First-principles data

Fe3Ir8 (C2/m) was studied in PET-OMat-S (machine-learned potential), where its bulk modulus K equals 249 GPa.

Zr₃CN (Imm2, orthorhombic) was studied in PET-OMat-S (machine-learned potential), where its bulk modulus K equals 164 GPa.

TaW₂ (P2₁/m, monoclinic) was studied in GGA-PBEsol, where its bulk modulus K equals 285 GPa.

Within PET-OMAD-S (machine-learned potential), SrZn₃ (C2/m, monoclinic) is found to have a bulk modulus K of 49 GPa.

Within rVV10, Mo₄ReS₈Se₂ (Cm, monoclinic) is found to have a bulk modulus K of 45 GPa.

Within PET-OMAD-S (machine-learned potential), ScPt₂Si (Cmcm, orthorhombic) is found to have a bulk modulus K of 180 GPa.

CaPtAl (Pbcm, orthorhombic) was studied in MACE-MPA-0 (machine-learned potential), where its bulk modulus K equals 67 GPa.

Within r²SCAN, CaMnIrGe2 (I-4m2) is found to have a bulk modulus K of 98 GPa.

Within GGA-PBEsol, RhAu₃Cu₄ (C2/m, monoclinic) (remark: doubtful: it relaxed to a cell whose proportions differ from the given one's by over 8%) is found to have a bulk modulus K of 184 GPa.

Cs₂MgFeH₆ (P3̄m1, trigonal) was studied in SG4, where its bulk modulus K equals 21 GPa.

LaZnSi (F222, orthorhombic) was studied in MACE-MPA-0 (machine-learned potential), where its bulk modulus K equals 70 GPa.

Ag₂La₄HgSn (Pmmm, orthorhombic) was studied in HSE, where its bulk modulus K equals 52 GPa.

Ag₃Al₅ (P4/mmm, tetragonal) was studied in PET-OMat-S (machine-learned potential), where its bulk modulus K equals 81 GPa.

Within r²SCAN, BaSrPt₂Te₂ (Imm2, orthorhombic) is found to have a bulk modulus K of 64 GPa.

Within PBEsol+D3(BJ), BaGa₄Al₃ (P4/mmm, tetragonal) is found to have a bulk modulus K of 65 GPa.

LaZnPS (R-3m) was studied in GGA-PBEsol, where its bulk modulus K equals 66 GPa.

Within PET-OMat-S (machine-learned potential), LaPd₂GaGe (P4/nmm, tetragonal) is found to have a bulk modulus K of 101 GPa.

HfZr₂W₃N₆ (P3, trigonal) was studied in PET-MAD-S 1.6 (machine-learned potential), where its bulk modulus K equals 284 GPa.

Within GGA-PBEsol, Ba₄CuZn (P4/mmm, tetragonal) is found to have a bulk modulus K of 17 GPa.

Within PET-MAD-S 1.6 (machine-learned potential), Al₅NP₄ (Imm2, orthorhombic) is found to have a bulk modulus K of 95 GPa.

CdSiSbAs (I2₁2₁2₁, orthorhombic) was studied in GGA-PBEsol, where its bulk modulus K equals 58 GPa.

Within HSE, Ba₂IrPtGe (P4/nmm, tetragonal) is found to have a bulk modulus K of 51 GPa.

Within SevenNet-l3i5 (machine-learned potential), SbP₅ (P2₁/m, monoclinic) is found to have a bulk modulus K of 41 GPa.

TaMo₃Ge₄Si₄ (Pm, monoclinic) was studied in GGA-PBEsol, where its bulk modulus K equals 185 GPa.

Within GGA-PBEsol, PtNi₂Cu₃ (R3̄m, rhombohedral) is found to have a bulk modulus K of 206 GPa.

Within GGA-PBEsol, IrCo₂Al (P4/mmm, tetragonal) is found to have a bulk modulus K of 245 GPa.

Within GGA-PBEsol, LaHfNbN₃ (P2₁/m, monoclinic) is found to have a bulk modulus K of 227 GPa.

Nb4SnC2S (P-6m2) was studied in GGA-PBEsol, where its bulk modulus K equals 191 GPa.

InGa₃P₃Sb (Pm, monoclinic) was studied in GAM, where its bulk modulus K equals 57 GPa.

BaInBi₄ (F4̄3m, cubic) was studied in vdW-DF-cx, where its bulk modulus K equals 42 GPa.

Within r²SCAN, Ni2PtAuBi6 (Pm) is found to have a bulk modulus K of 65 GPa.

Ca2PdPtAu2Al4 (Amm2) was studied in PET-MAD-S 1.6 (machine-learned potential), where its bulk modulus K equals 89 GPa.